MoCs3O3Cl3 (R3) was studied in DFT (PBEsol) (remark: doubtful), where its hole mass (harmonic mean over directions) equals 3.342 m_e.